Simulation summary

α-cristobalite SiO₂(101) with a single-silanol density of 4.9 nm⁻², band of the bend of OH bonded to Ru and Si (one mode per cell) at the reacting site before the step O-Ru(C5H5)* + HCOOH → O-Ru(O2CH)* + CpH (earlier: RuCp2 binds at O-H and loses Cp as CpH), 1.6 nm² per periodic cell by GGA-PBEsol (remark: such values missed their lab check in r2SCAN+rVV10) → wave number (harmonic) 939 cm^-1